Simulation summary

At the DFT-r2SCAN level, monoclinic Sr3Ga2N4 (C2/c) shows a r.m.s. amplitude of vibration of strontium parallel to the a axis at 298 K of 0.085 Å, a root-mean-square displacement of strontium atoms along b at 298 K of 0.083 Å, an rms displacement of Sr along c at 298 K of 0.096 Å, a r.m.s. amplitude of vibration of gallium parallel to the a axis at 298 K of 0.071 Å, a root-mean-square displacement of gallium atoms along b at 298 K of 0.066 Å and an rms displacement of Ga along c at 298 K of 0.071 Å.